Computed values

Crystal & Space group & System & Functional & Remark & Result \\
\hline
NH* dissociation to H* and N* on the Ru(10-15) surface & - & - & RPBE//rev-vdW-DF2 & not checked against measurements & ΔE$_{rxn}$ (species adsorbed separately) -0.24 eV \\
loss of one F atom from adsorbed MoF$_{6}$ to the Mo(110) surface, leaving MoF$_{5}$* and F*, at a boron precoverage of 23.2 atoms per nm² & - & 1.12 nm² cell & rev-vdW-DF2 & this method missed its lab check on clean surfaces' barriers; only an estimate, as no saddle converged & transition-state level on the energy profile, with the gas-phase reactant as zero -0.65 eV \\
gaseous tantalum pentabromide (TaBr5) & - & Br atom (bonded to Ta; Br-Ta 2.42 Å; one of 3 alike), isolated molecule & PBEsol ΔSCF on r2SCAN+rVV10 geometries & its lab check passed, but lacked some of these elements & Br 3d5/2 CEBE (vs. vacuum, calibrated to one measured line) 76.15 eV; Br 3d5/2 BE shift (reference: Br attached to H in HBr vapor) -1.21 eV \\
hafnon (HfSiO$_{4}$) & - & Ru-for-Hf substitution (Ru$_{\mathrm{Hf}}$) & HSE06 & less sure for a partly filled d or f shell; the host's gap may be too narrow & transition level ε(+2/+1) measured from the VBM 0.39 eV; transition level ε(+2/+1) measured down from the CBM 6.82 eV; transition level ε(+1/0) measured from the VBM 1.39 eV; transition level ε(+1/0) measured down from the CBM 5.83 eV; transition level ε(0/−1) measured from the VBM 2.88 eV; transition level ε(0/−1) measured down from the CBM 4.33 eV \\
free-standing wz-AlN(0001) (bulk space group P6_3mc, thickness of 10 cation layers) & - & 2×2 cell, with 3 × (OH⁻ added on the positive face and H⁺ added on the negative face) per 33 Å² cell & r2SCAN on r2SCAN+rVV10 geometries & not checked against measurements; sensitive to the arrangement of H & vacuum level (VL) offset of the +P face with respect to the −P face 2.74 eV \\
lanthanum–platinum neutral-atom pair in isolation & - & lowest electronic state found, head-on collision, by centre-of-mass energy & scalar-relativistic Hartree-Fock & not checked against measurements; lacks spin-orbit coupling, which matters here & classical turning point at 1 eV 1.963 Å; classical turning point at 3 eV 1.875 Å; classical turning point at 10 eV 1.710 Å; classical turning point at 30 eV 1.510 Å; classical turning point at 100 eV 1.259 Å \\
F atom transfer from adsorbed SiClF$_{3}$ to the Si-terminated (112) surface of tetragonal MoSi$_{2}$, leaving SiClF$_{2}$* & - & - & harmonic transition-state theory on optB88-vdW//rev-vdW-DF2 & the same calculation in rev-vdW-DF2 missed its lab check on barriers; only an estimate, as no saddle converged & log10(k$_{f}$/s⁻¹) at 200 °C 4.2; log10(k$_{f}$/s⁻¹) at 300 °C 5.5; log10(k$_{f}$/s⁻¹) at 400 °C 6.4; log10 of the reverse rate constant in s⁻¹ at 300 °C, per site at unit coverages -3.2; base-10 logarithm of the reactive sticking coefficient at 300 °C -7.3 \\
lone copper atom on a free-standing one-layer 1H-WSe$_{2}$ membrane with a small pore of two neighbouring missing Se columns & - & where it lands, in a periodic sheet of 77 atoms & HSE06+rVV10 on r2SCAN+rVV10 geometries & - & energy of the highest occupied state referenced to the atom-side vacuum level -5.29 eV; LUMO level, with the atom-side vacuum level as zero -4.47 eV \\
β-Ga$_{2}$O$_{3}$ & C2/m & complex formed by a Ge-for-Ga substitution and the O self-interstitial (Ge$_{\mathrm{Ga}}$–O$_{\mathrm{i}}$), charge -1, on the Ga site with 4 O at 1.84 to 1.87 Å, atom: Ge with 5 O at 1.81 to 1.87 Å, part of the defect & HSE06 ΔSCF on r2SCAN geometries & such values missed their lab check & Ge 2p XPS chemical shift vs. Ge on the Ga site (q = +1) -1.46 eV \\
CoSi2 & Fm-3m & fluorite-type structure, in uniaxial strain normal to (110), lateral lattice held & PBEsol & past the first instability in r2SCAN & true stress at 15% tensile strain 29.2 GPa; true stress at 18% tensile strain 31.1 GPa; true stress at 21% tensile strain 32.0 GPa; true stress at 24% tensile strain 32.5 GPa; true stress at 27% tensile strain 32.4 GPa; true stress at 30% tensile strain 31.9 GPa \\
GaN & - & complex formed by a Sn-for-Ga substitution and a Ga vacancy (Sn$_{\mathrm{Ga}}$–V$_{\mathrm{Ga}}$), charge -2, atom: N with 3 Ga at 1.84 to 1.85 Å, 2.1 Å from the defect & HSE06 ΔSCF on r2SCAN geometries & such values missed their lab check & N 1s core-electron binding energy shift (ΔCEBE) relative to the pristine lattice -2.31 eV \\
clean (110)-oriented NiAl surface & - & F atom (bonded to 2 Al of the surface) of reacted SF4 (split into S (on Al and Ni), 2 × F (on Al and Ni) and 2 × F (on Al)), coverage 1.08 per nm² & r2SCAN+rVV10 & other products may be lower & shortest F–Al_surf bond distance 1.82 Å; longest adsorbate–surface F–Al bond 1.94 Å; height above the topmost non-hydrogen atom of the adsorbate-free surface 1.5 Å \\
Ta_6 supported on hydroxylated α-Al$_{2}$O$_{3}$ (0001) with 15.3 bridging OH/nm² & - & - & r2SCAN+rVV10 & this method missed its lab check; reactions weren't searched for, so a lower one may exist & energy of the surface-bond-breaking configuration relative to the lowest-energy intact configuration -2.17 eV \\
Ge–Sn bond cleavage in Ge(OH)$_{3}$-SnH$_{3}$ (a cluster model of GeSn) by HF in aqueous solution & - & 3 further explicit waters, etchant at 1 mol/L, associative path & ωB97M-V/SMD//B3LYP-D4 & this method missed its lab check & E$_{elec}$(RC) rel. to isolated reactants -37.8 kJ mol⁻¹; TS1 electronic energy relative to the free reactants (Ge-F bond forms) -8.8 kJ mol⁻¹; electronic energy change from the separated reactants to the first intermediate (adduct) -17.8 kJ mol⁻¹; relative electronic energy of the second intermediate (bond cleaved, new group at the center, separated reactants set to zero) 64.1 kJ mol⁻¹; third-step (H transfer) transition-state electronic energy relative to the reactants at infinite separation 86.2 kJ mol⁻¹; product complex (PC) electronic energy relative to infinitely separated reactants -21.0 kJ mol⁻¹ \\
non-crystalline InGaZnO$_{4}$ & - & Zn atom (bonded to 4 O; 3.23 Å from the defect) at interstitial H (charge +1; as a hydroxyl; nearest metals Zn at 2.5 Å, Zn at 2.5 Å, In at 2.6 Å, Zn at 2.7 Å and Ga at 3.1 Å) & r2SCAN & such values missed their lab check; a learned potential made the glass; includes a lasting rearrangement of the glass & nuclear quadrupole coupling constant C_Q of ⁶⁷Zn 17.0 MHz; asymmetry parameter η of the electric field gradient tensor 0.76 \\
a shorted capacitor of tetragonal (P42/nmc) ZrO2 (100) between Mo(110) electrodes & - & 8 cation planes thick, clamped to the polar phase's lattice, pseudocubic indices, fourfold axis in the plane along the polar phase's long axis, bcc Mo strained to fit the film, abrupt single-domain model & LDA on r2SCAN+rVV10 geometries & not checked against measurements & E(capacitor) − E(same capacitor, polar film) 22 meV per formula unit; part of the energy relative to the polar capacitor that comes from the two interfaces and the field -0.10 J/m² \\
hydroxylated (-111) surface of monoclinic HfO$_{2}$ with 2.3 terminal and 2.3 bridging OH groups per nm² & - & N atom (in C2H7HfNO; bonded to 2 C and Hf, and to Hf of the surface) of the adsorbed product of the step (O)2Hf(NMe2)2* + H2O → (O)2Hf(NMe2)(OH)* + HNMe2 (earlier: Hf(NMe2)4 binds at O-H and loses NMe2 as HNMe2, then the grafted group loses NMe2 as HNMe2 to another O-H), coverage 0.76 per nm² & r2SCAN ΔSCF on r2SCAN+rVV10 geometries & its lab check passed, but had no case like this; the product may have lower forms & N 1s core-level binding energy (CLBE, from the surface's pre-adsorption vacuum level, aligned to one measured peak) 403.23 eV \\
β-ZrF4(-111) & - & ligand transfer F* + SiHCl(CH3)2 → Cl* + SiHF(CH3)2, which hands Cl to a top Zr atom (originally bonded to 6 F), 1.80 nm² cell & r2SCAN+rVV10 & not checked against measurements & reactant adsorption energy before reaction (negative means binding) -0.65 eV; ΔE$_{r}$ from isolated reactants to desorbed products -0.12 eV; ΔE$_{rxn}$ (separated reactants → adsorbed products, before desorption) -0.56 eV; E$_{des}$ of the gaseous product 0.44 eV \\
yttrium-doped tetragonal HfO$_{2}$ (space group P42/nmc) with Y on 18.8% of its cation sites and compensating vacancies on 4.69% of its O sites & - & stress-free, one quasi-random Hf26Y6O61 cell & r2SCAN & not checked against measurements; the tetragonal cell is distorted, and is tetragonal only on average; nearer to cubic than to tetragonal & theoretical band-gap energy (counting any defect levels) 4.72 eV \\
Al on Zr's site in a stack of orthorhombic Hf0.5Zr0.5O2 between W(001) electrodes with 6.0 more O per nm² & - & 3.1 Å from the electrode's outer plane at interface 1, in the orthorhombic Hf0.5Zr0.5O2, at a site bonded to 7 O, 7.5×10¹³ per cm² & HSE06 & one site in one model & Bader electron transfer from the defect to the electrode -0.37; Bader charge on Al 2.57 e \\
gaseous InMe2(acac)⁻ & - & doublet, anion of: (acetylacetonato)dimethylindium & ωB97X-D3(BJ) & - & In–C distance (center to ligand) 2.173 Å; In–O distance (center to ligand) 2.091 Å; angle between two In–C bonds 124 degrees; minimum bond angle θ(C–In–O) 108 degrees; widest angle at indium between In–C and In–O bonds 109 degrees; angle between two In–O bonds 94 degrees \\
MgO & Fm-3m & In on Mg's site, charge +1, no free-carrier scattering, 1e20 defects/cm³ & PBEsol (partly with r2SCAN force constants) + T-matrix and Boltzmann transport & the same calculation in r2SCAN missed its lab check on dopants that give free carriers & average mass-only phonon-defect scattering rate at 2 THz 2.2 ns⁻¹; average mass-only phonon-defect scattering rate at 3 THz 29 ns⁻¹; average mass-only phonon-defect scattering rate at 4 THz 350 ns⁻¹; average mass-only phonon-defect scattering rate at 6 THz 67 ns⁻¹; average mass-only phonon-defect scattering rate at 8 THz 27 ns⁻¹; average mass-only phonon-defect scattering rate at 12 THz 20 ns⁻¹ \\
polar orthorhombic ZrO$_{2}$ (space group Pca2₁) & - & (011) film at -1% biaxial strain, single domain, axis 1 the long one and 3 along the polarization as counted from fluorite & LDA & not checked against measurements & clamped-film piezoelectric coefficient d$_{33}$,f along the film normal -1.67 pm/V \\
clean Si(100)-p(2×2) with buckled dimers & - & one impact of a neutral 25 eV Ar atom, incident along the normal, aimed at a point 0.1 Å from the middle of the widest gap between the top atoms, on a line that passes 2.00 Å from Si 1.4 Å below the top and 0.10 Å from Si 2.7 Å below the top, slab at 0 K, depths below the host's highest atom, negative above it & r2SCAN molecular dynamics & one trajectory, not a mean & potential energy gained by the system at time 36 fs 13.47 eV; potential energy gained by the system at time 50.5 fs 9.73 eV; potential energy gained by the system at time 214.5 fs 14.71 eV; potential energy gained by the system at time 382.5 fs 11.08 eV; potential energy gained by the system at time 547.5 fs 9.34 eV; potential energy gained by the system at time 682.5 fs 8.31 eV \\
the gas-phase dissociative ionization e⁻ + Si(SiMe3)Cl3 → SiCl3⁺ + SiMe3 + 2 e⁻ & - & - & B2GP-PLYP-D3(BJ)//ωB97X-D3(BJ) & not checked against measurements & thermodynamic energy threshold E$_{thr}$ at 0 K 11.41 eV \\
HfF$_{4}$(100) surface & - & reaction Hf* + F* + Sn(acac)2(g) → Hf(acac)* + SnF(acac)(g) at a top Hf atom (originally bonded to 6 F), 1.52 nm² cell & ωB97M-V//r2SCAN+rVV10 & not checked against measurements & ligand uptake energy (negative = exothermic) -1.50 eV \\
gas-phase CH$_{2}$FCHF fragmenting into CH$_{2}$FCF and atomic hydrogen & - & parent molecule: 1,2-difluoroethyl radical & ωB97M-V//ωB97X-D3(BJ) & not checked against measurements & bond dissociation energy at 0 K 3.75 eV \\
HfN & Fm-3m & - & r2SCAN & - & Bader charge of Hf (on the site beside 6 N) 1.98 e; Bader charge of N (on the site beside 6 Hf) -1.98 e \\
amorphous SiO$_{2}$ with 4.1 OH groups/nm² & - & O atom (bonded to Mo) of intact adsorbed MoOCl4, coverage 0.69 per nm² & HSE06 ΔSCF on r2SCAN+rVV10 geometries & not checked against measurements; one small patch, and a learned potential made the glass; the surface is metastable, as it has a lower form & O 1s BE shift (reference: O attached to Mo in MoOCl$_{4}$ vapor) -1.09 eV \\
β-Si3N4(0001) with 6.0 NH2 and 6.0 NH per nm² & - & reaction N-H* + Ta(NMe2)5 → N-Ta(NMe2)4* + HNMe2 (first ligand exchange), 1.50 nm² cell & r2SCAN+rVV10 & - & transition-state Bader charge of the reacting H atom 0.48 e; transition-state Bader charge of the reacting Ta atom 2.69 e \\
4H-SiC & P63mc & As on Si's site next to interstitial C, 4H polytype, charge 0, spin 1/2, on the hexagonal site of Si, about Cs symmetry, nucleus: C with 3 Si at 1.87 to 1.90 Å and 1 As at 1.90 Å, 3.0 Å from the atom with the most spin, mean of 2 alike & HSE06 & - & ¹³C hyperfine tensor eigenvalue with the smallest absolute value 22.3 MHz; intermediate-magnitude principal value of the ¹³C hyperfine tensor 22.4 MHz; A(¹³C) principal value (largest in magnitude) 31.1 MHz; core-polarization contribution to the ¹³C isotropic hyperfine coupling constant -2.39 MHz \\
gaseous GeMe2(iPr) & - & name: isopropyldimethylgermanium & ωB97X-D3(BJ) & - & stockholder (Hirshfeld) charge on Ge 0.27 e; Hirshfeld fragment charge per coordinated methyl group -0.10 e; Hirshfeld charge on the isopropyl group -0.08 e; Hirshfeld N$_{α}$ − N$_{β}$ for the Ge atom 0.73; Hirshfeld spin population on each methyl ligand 0.08; Hirshfeld spin population on the isopropyl ligand 0.10 \\